First-principles data

When a single Nb adatom at a close-packed step of Ag(100) is calculated with RPBE (remark: the adatom is metastable, as it's lower once it enters or rearranges the surface), the adatom energy at the step bottom relative to the terrace is -0.429 eV.
When the In monomer at an A step (square microfacet) on Pt(111) is calculated with RPBE, the adatom energy at the step bottom relative to the terrace is -0.564 eV.